The ligand transfer F* + SiCl4 → Cl* + SiFCl3, which hands Cl to a top Al atom (originally bonded to 6 F; already with 1 Cl in place of as many F) on α-AlF3(01-12) at its sixfold-coordinated site (periodic surface cell, 1.92 nm² in area) was studied in transition-state theory on rev-vdW-DF2//r2SCAN+rVV10 (remark: r2SCAN+rVV10 missed its lab check on barriers; the products lie above the transition state), where its log10 of the rate per vacant site in s⁻¹ for barrier crossing from the gas phase, 1 Torr and 150 °C equals -15.3, its log10 of the rate per vacant site in s⁻¹ for barrier crossing from the gas phase, 1 Torr and 250 °C equals -12.3, its log10 of the rate per vacant site in s⁻¹ for barrier crossing from the gas phase, 1 Torr and 350 °C equals -10.2, its common logarithm of the elementary-step rate constant in s⁻¹ at 150 °C, referenced to the adsorbed state equals -8.9, its common logarithm of the elementary-step rate constant in s⁻¹ at 250 °C, referenced to the adsorbed state equals -4.9 and its common logarithm of the elementary-step rate constant in s⁻¹ at 350 °C, referenced to the adsorbed state equals -2.2. the gas-phase ion-pair formation e⁻ + MoMe2 → MoMe⁺ + CH3⁻ + e⁻ was studied in r2SCAN-D4//ωB97X-D3(BJ) (remark: not checked against measurements), where its thermodynamic energy threshold E_thr at 0 K equals 9.88 eV. The Cr_i defect in ferroelectric LiNbO3 (space group No. 161) was studied in G0W0@r2SCAN + r2SCAN relaxation energies (remark: a lower state may be missing; less sure for a partly filled d or f shell; an unsure finite-size correction; a charge may not be stable; the host's gap is unsure; the guest may have taken a host atom's site; not converged with the cell's size; not checked against measurements), where its (6+/5+) defect level above the top of the valence band equals 1.20 eV. the gas-phase reaction SiHF3 → SiF2 + HF was studied in r2SCAN-D4//PBE0-D3(BJ) (remark: not checked against measurements), where its ΔH_298K of reaction equals 307.6 kJ mol⁻¹. Al(CH3) adsorbed on Ru(10-15) (slab area 1.35 × 10⁻¹⁴ cm² per cell) was studied in optB88-vdW//rev-vdW-DF2 (remark: not checked against measurements; at best metastable in rev-vdW-DF2), where its adlayer formation energy per adsorbate at 7.4/nm², with bulk Al, gaseous CH4 and gaseous H2 as reference states equals -1.40 eV and its adlayer formation energy per adsorbate at 10.3/nm², with bulk Al, gaseous CH4 and gaseous H2 as reference states equals -1.13 eV. Within RPA@PBEsol//r2SCAN+rVV10, atomic O adsorbed on W(110), with half a layer of O in threefold hollows (2×1) (coverage 0.88 per nm²) (remark: not checked against measurements; a bond of the surface opens) is found to have an E_slab+ads − E_slab − E_ads,free of -6.22 eV. Within r2SCAN+rVV10, an unsupported (-111) nanosheet comprising 5 cationic layers of m-HfO2 (P21/c) (with 2 adsorbed H2O per face in a 44 Å² surface unit cell) (remark: the same calculation in HSE06 missed its lab check; sensitive to the arrangement of H; the k-mesh can miss a band edge) is found to have an ionisation energy from the bulk band edge (mean of both faces) of 6.54 eV. Within LAK on r2SCAN geometries, an O atom (neighbours Ga at 1.82 Å (which has 4 O), In at 2.11 Å (5 O), In at 2.14 Å (4 O); 3.98 Å from the defect) at an O vacancy holding one H (charge 0; as H on metal; the missing O was bonded to 1 In, 1 Ga and 1 Zn; nearest metals Ga at 1.8 Å, In at 2.1 Å, Zn at 2.5 Å, Ga at 2.9 Å and Zn at 3.1 Å) in a-InGaZnO (In:Ga:Zn = 1:2:1) (remark: not checked against measurements; a learned potential made the glass; it may ionize in a larger cell; this form is never the stable one in HSE06) is found to have an A_iso(¹⁷O) of -103 MHz, a smallest-magnitude principal component of the oxygen-17 hyperfine interaction of -95.0 MHz, a principal value of A(¹⁷O) with the second-largest magnitude of -96.0 MHz and a principal value of A(¹⁷O) with the largest magnitude of -120 MHz. Within r²SCAN, an O atom (neighbours Zn at 1.97 Å (which has 2 O), Zn at 2.01 Å (4 O), In at 2.20 Å (6 O), In at 2.23 Å (6 O); 2.42 Å from the defect) at an O vacancy holding one H (charge -1; as H on metal; the missing O was bonded to 1 Ga and 2 Zn; nearest metals Ga at 1.7 Å, Zn at 1.9 Å, Zn at 2.1 Å, Ga at 3.2 Å and Ga at 3.6 Å) in amorphous InGaZnO4 (remark: not checked against measurements; a learned potential made the glass; it may ionize in a larger cell; metals trap two of the electrons, and in HSE06 such forms are almost never as stable as charge +1; without the cell's charged background, about 0.2 eV higher per unit of positive charge; with the core hole its sign may differ) is found to have a ΔEB(O 1s, initial state) with respect to the pristine-film O average of 0.05 eV and an O 1s binding energy shift in the initial-state approximation, relative to the same atom without the defect of 0.57 eV. The Zr_i defect in diamond cubic Si (space group No. 227) (charge +2, spin 1, about C3v symmetry, nucleus: Si with 4 Si at 2.35 to 2.53 Å and 1 Zr at 2.79 Å, 2.79 Å from the atom with the most spin, mean of 3 alike) was studied in DD-PBE0 on HSE06 geometries (remark: the isotropic part lacks core polarization), where its ²⁹Si Fermi contact term equals 2.90 MHz and its b(²⁹Si) (A∥ = a + 2b) equals -2.19 MHz. the ionizing electron–RuI2(CO)4 collision yielding a rearranged RuI2(CO)3 cation, neutral CO and 2 free electrons in the gas phase was studied in B2GP-PLYP-D3(BJ)//ωB97X-D3(BJ) (remark: not checked against measurements), where its thermodynamic energy threshold E_thr at 0 K equals 9.60 eV. Within PBE0-D3(BJ)//ωB97X-D3(BJ), the pre-reaction complex of the gas-phase ligand exchange MoF6 + AlH3 → MoHF5 + AlH2F (singlet state) (remark: not checked against measurements) is found to have a ΔH_298 with respect to the isolated reactants of -22.3 kJ mol⁻¹. A suspended (111)-oriented film, 0.67 nm in thickness, of cubic Nb (space group No. 229) (7-monolayer film, J ∥ [10-1], 300 K) was studied in r²SCAN (remark: not checked against measurements; magnetic here, unlike the bulk, perhaps spuriously; functionals differ widely on its moments), where its ballistic Landauer conductance per unit width at μ − EF = -0.2 eV equals 5.99 G₀/nm, its ballistic Landauer conductance per unit width at μ − EF = -0.1 eV equals 4.44 G₀/nm, its ballistic Landauer conductance per unit width at μ − EF = +0.1 eV equals 4.87 G₀/nm and its ballistic Landauer conductance per unit width at μ − EF = +0.2 eV equals 4.75 G₀/nm. orthorhombic LuRhIn (space group No. 62) (r2SCAN-relaxed structure, b < a < c) was studied in LAK + Boltzmann transport with a constant mean free path (remark: the same calculation in r2SCAN missed its lab check; so anisotropic that a polycrystal's value can lie far from the mean), where its effective carrier density derived from the magnitude of the averaged Hall coefficient at 295 K equals 1.99 ×10²² cm⁻³ and its 295 K Hall mobility per nm of MFP equals 1.76 cm²/(V s). SiCl4 adsorbed on fluorinated bixbyite Y2O3(111), with 9.3 F per nm² (coverage 0.52 per nm², intact) was studied in ωB97M-V//r2SCAN+rVV10 (remark: not checked against measurements; partly dissociated, with a bond stretched by over 18%; one of several forms of this termination), where its E_slab+ads − E_slab − E_ads,free equals -1.98 eV. Within vdW-DF2, methanol adsorbed on clean Ta(110) (0.81 intact molecules per nm²) (remark: the same calculation in r2SCAN+rVV10 missed its lab check; at best metastable, as a reacted form is lower in r2SCAN+rVV10) is found to have an E_slab+ads − E_slab − E_ads,free of -0.67 eV.